First-principles data

According to r²SCAN, Ba2MgMoO6 (Fm-3m) has a density of 6.14 g/cm³, a signed distance to the hull of all other phases (positive above) of -38 meV/atom and a cohesion energy of 5.74 eV/atom.
According to optB86b-vdW, KRu$_{11}$O$_{47}$Br (P1) has a density of 3.49 g/cm³ and a signed distance to the hull of all other phases (positive above) of 42 meV/atom.
At the r²SCAN level, RhCu3H (R3m) shows a density of 9.55 g/cm³, a signed distance to the hull of all other phases (positive above) of 16 meV/atom, a cohesion energy of 3.89 eV/atom and a total density of states (TDOS) at E$_F$ of 0.28 per eV per atom.
According to r2SCAN+rVV10, V$_6$Ca$_{10}$O$_{25}$ (P-6) has a density of 3.19 g/cm³, a signed distance to the hull of all other phases (positive above) of 1 meV/atom and a cohesion energy of 6.13 eV/atom.
At the r2SCAN+rVV10 level, ZrTiSi$_4$B$_8$H$_{32}$F$_{16}$ (C222) shows a density of 1.66 g/cm³, a signed distance to the hull of all other phases (positive above) of 38 meV/atom and a cohesion energy of 3.91 eV/atom.
According to r²SCAN, TaLi$_7$O$_6$ (R3) has a density of 4.21 g/cm³, a signed distance to the hull of all other phases (positive above) of 36 meV/atom and a cohesion energy of 4.94 eV/atom.
According to r2SCAN+rVV10, PbBaS$_2$ (C2/c) has a density of 5.63 g/cm³, a signed distance to the hull of all other phases (positive above) of 4 meV/atom and a cohesion energy of 4.43 eV/atom.
According to r²SCAN, kyawthuite (BiSbO4) (C2/c) has a density of 8.30 g/cm³, a signed distance to the hull of all other phases (positive above) of -72 meV/atom and a cohesion energy of 4.18 eV/atom.
According to r2SCAN+rVV10, beryllium hydrogen carbonate (P4$_1$22) has a density of 2.02 g/cm³, a signed distance to the hull of all other phases (positive above) of 18 meV/atom and a cohesion energy of 5.31 eV/atom.
At the r2SCAN+rVV10 level, zinc-blende InP (F-43m) shows a density of 4.75 g/cm³, a signed distance to the hull of all other phases (positive above) of -251 meV/atom and a cohesion energy of 3.45 eV/atom. In experiments on InP (F-43m), the density is 4.81 g/cm³ (cubic, 300 K) and the cohesive energy is 157.4 kcal/mol (sphalerite, heat of atomization from formation and evaporation heats).
At the r²SCAN level, La3ScNi4 (Pmm2) shows a density of 6.83 g/cm³, a signed distance to the hull of all other phases (positive above) of 49 meV/atom, a cohesion energy of 4.58 eV/atom and a total density of states (TDOS) at E$_F$ of 0.73 per eV per atom.
At the r2SCAN+rVV10 level, ThCeO$_4$ (P-3m1) shows a density of 8.67 g/cm³ and a cohesion energy of 7.62 eV/atom.
According to r²SCAN, In$_{10}$MgSe$_{10}$S$_6$ (R3m) has a density of 5.11 g/cm³, a signed distance to the hull of all other phases (positive above) of 35 meV/atom and a cohesion energy of 3.30 eV/atom.
At the r²SCAN level, Al$_{10}$Sr$_3$Si$_2$ (I4/mmm) shows a density of 3.02 g/cm³, a signed distance to the hull of all other phases (positive above) of 38 meV/atom, a cohesion energy of 3.63 eV/atom and a total density of states (TDOS) at E$_F$ of 0.29 per eV per atom.
At the r²SCAN level, WNb$_4$O$_{13}$ (P1) shows a density of 5.82 g/cm³, a signed distance to the hull of all other phases (positive above) of 30 meV/atom and a cohesion energy of 6.66 eV/atom.
At the r²SCAN level, Zn4In8Se15S (P3m1) shows a density of 5.37 g/cm³, a signed distance to the hull of all other phases (positive above) of 70 meV/atom and a cohesion energy of 3.05 eV/atom.